{"compound": "ZnIn₂SnP₄", "space_group": "#121", "system": "temperature: 300, mass of: P, mass: 74.9", "method": "Boltzmann equation in r2SCAN+rVV10, with P's mass set to 74.9", "share of the lattice thermal conductivity that is tunnelling between modes at 300 K by the Boltzmann equation in r2SCAN, with one element's mass changed [%]": 0.67, "share of the heat-carrying phonons' scattering that is by four-phonon collisions at 300 K by the Boltzmann equation in r2SCAN, with one element's mass changed [%]": 10.5, "free path beyond which half of the heat is carried at 300 K by the Boltzmann equation in r2SCAN, with one element's mass changed [nm]": 335.5, "lattice thermal conductivity along a at 300 K by the Boltzmann equation in r2SCAN, with one element's mass changed [W/(m K)]": 22.13, "lattice thermal conductivity along b at 300 K by the Boltzmann equation in r2SCAN, with one element's mass changed [W/(m K)]": 22.13, "lattice thermal conductivity along c at 300 K by the Boltzmann equation in r2SCAN, with one element's mass changed [W/(m K)]": 22.26}
{"compound": "Rh₂WO₆", "space_group": "#136", "method": "HSE06", "calculated band gap [eV]": 1.23}
{"compound": "tetradymite-type Bi₂TeSe₂", "method": "r2SCAN+rVV10", "bulk modulus [GPa]": 33}
{"compound": "PaIr₃", "space_group": "#221", "method": "Ziman's formula (on r2SCAN's electron-phonon coupling, with PBEsol's spin-orbit correction)", "rise of the phonon-limited resistivity with temperature at 300 K in r2SCAN, with any correction for spin-orbit coupling [% per K]": 0.353}
{"compound": "Ca₄In₃Ge₄", "space_group": "#12", "method": "r2SCAN+rVV10", "formation energy [eV per atom]": -0.60}
{"compound": "Na3Cu3P2", "space_group": "R-3m", "method": "HSE06", "calculated least direct gap [eV]": 1.33}
{"compound": "ScTiN₂", "space_group": "#141", "system": "spin-orbit: if heavy", "method": "r2SCAN", "phonon-limited resistivity at 300 K along the best direction in r2SCAN, with any correction for spin-orbit coupling [μΩ cm]": 21.22, "ratio of the highest to the lowest resistivity by direction in r2SCAN, with any correction for spin-orbit coupling": 1.30, "phonon-limited resistivity at 77 K by Ziman's formula in r2SCAN, with any correction for spin-orbit coupling [μΩ cm]": 1.56, "rise of the phonon-limited resistivity with temperature at 300 K [% per K]": 0.453, "Drude lifetime of the electrons at 300 K in r2SCAN, with any correction for spin-orbit coupling [fs]": 7.1, "plasma energy in r2SCAN, with any correction for spin-orbit coupling [eV]": 5.48}
{"compound": "Ca5Pd6Ge6", "space_group": "Im-3m", "method": "r2SCAN", "formation energy [eV per atom]": -0.83}